Calculated properties

According to derived from HSE06, and from the Bethe-Salpeter equation (on r²SCAN's bands, from G0W0's gap), with any spin-orbit correction, NdBrF2 [P21/m] (gap: G0W0) has a first bright exciton energy with spin-orbit correction of 6.81 eV.

According to derived from HSE06, and from the Bethe-Salpeter equation (on r²SCAN's bands, from G0W0's gap), with any spin-orbit correction, Na3NdBr6 [R3] has a first bright exciton energy with spin-orbit correction of 5.80 eV.

At the derived from HSE06, and from the Bethe-Salpeter equation (on r²SCAN's bands, from G0W0's gap), with any spin-orbit correction level, hexagonal BaTiO3 [P63/mmc] shows a first bright exciton energy with spin-orbit correction of 3.54 eV.

According to derived from HSE06, and from the Bethe-Salpeter equation (on r²SCAN's bands, from G0W0's gap), with any spin-orbit correction, Cs3BiO3 [P213] has a first bright exciton energy with spin-orbit correction of 3.83 eV.

At the derived from HSE06+D3, and from the Bethe-Salpeter equation (on r²SCAN's bands, from G0W0's gap), with any spin-orbit correction level, (C5H6N5)2Cl2·H2O [P2/c] shows a first bright exciton energy with spin-orbit correction of 4.48 eV.

At the derived from HSE06, and from the Bethe-Salpeter equation (on r²SCAN's bands, from G0W0's gap), with any spin-orbit correction level, CaHf(AsO4)2 [C2/m] shows a first bright exciton energy with spin-orbit correction of 5.85 eV.